{"formula": "Zn2TiSnO6", "sg": "R3", "xc": "DFT-HSE06", "calculated energy band gap [eV]": 4.47}
{"formula": "LaCu2P2", "sg": "I4/mmm", "xc": "DFT-HSE06", "calculated energy band gap [eV]": 0.00}